Calculated properties

Formula, Space group, Case, Functional, Remark, Surface energy [J/m²]
CeLu2MgN4, Cmmm, (021) surface, r2SCAN meta-GGA, -, 1.01
Na4SnTe4 (001), P-42_1c, -, r2SCAN meta-GGA, -, 0.27
MnAlSi (103), Pnma, no spin, r2SCAN meta-GGA, -, 2.28
MgTcO3, R3c, (01-12) surface, r2SCAN meta-GGA, may be polar, 1.57
Na2CdTe2, Ibam, (211) surface, r2SCAN+rVV10, -, 0.37
ZnGeSb2 (210), Pna2_1, -, r2SCAN+rVV10, -, 0.65
NiCoMnMo4B7N7S8Cl6 (0001), P3, -, r2SCAN+rVV10, -, 0.12
Cu3Ga3Al2P2Se6 (110), I-43m, -, r2SCAN+rVV10, -, 0.68
Ba2Nb5O9 (100), P4/mmm, -, r2SCAN meta-GGA, -, 1.33
Cu9Co8Se16, I-42m, (100) surface, r2SCAN meta-GGA, -, 0.46
Cu2NbSbO6 (11-1), C2/m, -, r2SCAN meta-GGA, -, 0.78
KLaTc2O6 (210), Pmn2_1, -, r2SCAN meta-GGA, -, 1.42
MgTe (magnesium telluride), P4_2/mnm, (201)-oriented surface, r2SCAN+rVV10, -, 0.43
AgScS2 (01-11), P3m1, -, r2SCAN meta-GGA, -, 0.41
BaSbTe3 (102), P2_12_12_1, -, r2SCAN meta-GGA, perhaps lowered by a distortion, 0.32
Nb2O3, C2/c, (10-1) surface, r2SCAN meta-GGA, -, 1.55